{"compound": "α-cristobalite SiO2(101) with 4.9 single silanols per nm²", "system": "reaction O-VOCl2* + H → O-VOCl* + HCl (ligand's removal by a hydrogen atom; following O-H* + VOCl3 → O-VOCl2* + HCl; the grafted V is bonded to one O of the surface), 1.63 nm² cell", "method": "r2SCAN+rVV10", "H-Cl distance at the transition state (a bond that the reaction forms) [Å]": 2.27, "V-Cl distance at the transition state (a bond that the reaction breaks) [Å]": 2.15, "lower bound on the transition state's imaginary frequency [cm-1]": 317}